First-principles data

SrRuIn₄ (space group Cmcm); r²SCAN; unscreened Drude plasma energy: 3.99 eV; smallest principal Drude plasma energy ħω_p: 3.49 eV; lowest plasmon energy ħω_pl: 11.70 eV; localised surface plasmon Q factor (−ε1/ε2) for 633 nm light: 0.34; αs (opaque sample): 35 %; visible transmittance T_vis at a film thickness of 10 nm: 25 %
Cs₄KCd₃F₁₂ (space group Im3̄m); r²SCAN; Drude plasma energy ħΩ_p: 0.75 eV; r.m.s. Fermi speed: 1.14 ×10⁵ m/s; figure of merit ρ0λ: 109 ×10⁻¹⁶ Ω m²; spin polarization of the current: -100 %
TlCaUCl6 (space group P-31c); r²SCAN+U shifted to the HSE06 gap; long-wavelength index of refraction: 1.74; electronic part of the relative permittivity (εel): 3.04; real part of the complex refractive index at 589 nm: 1.79; birefringence Δn at long wavelengths: 0.022; refractive-index anisotropy at 589 nm: 0.025; Abbe number: 19
TiSn₄O₁₀ (space group P1̄); r²SCAN; elastic modulus c45: -1.9 GPa; elastic modulus c46: 0.9 GPa; elastic modulus c56: 48.6 GPa
Sr3Mg2P4 (space group C2/m); r²SCAN; number of 3p electrons per phosphorus atom in filled states: 4.7; mean energy of the filled phosphorus 3p states measured from the valence band edge: -2.49 eV
SrCaIr4 (space group F-43m); r²SCAN; EFG tensor eigenvalue Vzz for Sr: 0.00 ×10²¹ V/m²; EFG tensor eigenvalue Vzz for Ca: 0.00 ×10²¹ V/m²
Hf₅Ge₂Si₂ (space group Cmce); r²SCAN; number of 5d electrons per hafnium atom in filled states: 3.1; barycentre of the filled part of the Hf 5d band referenced to the Fermi energy: -2.35 eV; number of 4s electrons per germanium atom in filled states: 1.3; barycentre of the filled part of the Ge 4s band referenced to the Fermi energy: -8.94 eV; number of 4p electrons per germanium atom in filled states: 3.0; barycentre of the filled part of the Ge 4p band referenced to the Fermi energy: -2.78 eV
Ti₂Pd₉Zn (space group P4/mmm); r²SCAN; orbital-resolved DOS at EF for Ti 3d (eV⁻¹ per Ti atom): 0.63; orbital-resolved DOS at EF for Pd 4d (eV⁻¹ per Pd atom): 0.47; orbital-resolved DOS at EF for Zn 3d (eV⁻¹ per Zn atom): 0.015